Simulation summary

tetragonal W₅As₄ (I4/m, tetragonal), (110) face, film thickness 20.3 Å by HISS → DOS within ~0.2 eV of EF 0.303 states/eV per atom
monoclinic AlAg₂ (Cm, monoclinic) by HSE06 → DOS within ~0.2 eV of EF 0.245 states/eV per atom
hexagonal Zn₂Sc (P6/mmm, hexagonal), (112̄0) face, film thickness 10.7 Å by TASK → DOS within ~0.2 eV of EF 0.755 states/eV per atom
hexagonal AlAu₂Hf (P6₃/mmc, hexagonal), (101̄0) face, film thickness 11.4 Å by HSE06 (remark: doubtful) → DOS within ~0.2 eV of EF 0.343 states/eV per atom
rutile MoO₂ (P4₂/mnm, tetragonal), (110) face, film thickness 10.4 Å by PBEsol → DOS within ~0.2 eV of EF 0.429 states/eV per atom
Fe4CoAl, (110) film, about 8 Å thick by PBEsol → DOS within ~0.2 eV of EF 0.913 states/eV per atom, spin polarization near EF -42.22 %, max. atomic spin moment ms 2.693 Bohr magnetons
mu-Ni₇Nb₆, (101̄1) face, film thickness 12.4 Å by HISS → DOS within ~0.2 eV of EF 0.709 states/eV per atom
tetragonal CuAuTiHf (P4mm, tetragonal), (110) face, film thickness 11.6 Å by PBEsol → DOS within ~0.2 eV of EF 0.715 states/eV per atom
Au2Cu (I4/mmm), (001) surface, 11.0 Å film by PBEsol → DOS within ~0.2 eV of EF 0.264 states/eV per atom
NbAu4 (I4/m), (110) surface, 4.5 Å film by vdW-DF-C09 → DOS within ~0.2 eV of EF 0.928 states/eV per atom
As3Se4 (R-3m), sheet, 2 layers by r2SCAN+rVV10 (remark: doubtful) → DOS within ~0.2 eV of EF 0.379 states/eV per atom
HfPt2Cu, (100) film, about 8 Å thick ({110} on the underlying tetragonal axes) by HSE06 → DOS within ~0.2 eV of EF 0.679 states/eV per atom